{"compound": "TaNbGe", "space_group": "Pnma", "system": "(001) surface, 16.9 Å film", "method": "HSE06", "remark": "doubtful: it includes the strain energy of another functional's geometry", "surface formation energy [J m⁻²]": 2.44}
{"compound": "ordered HfSe1.25Te0.75", "space_group": "Pm", "system": "neutral tellurium self-interstitial, periodic cell with 24 atoms", "method": "rVV10", "DOS within ~0.4 eV of E_F [states/eV per atom]": 0.163}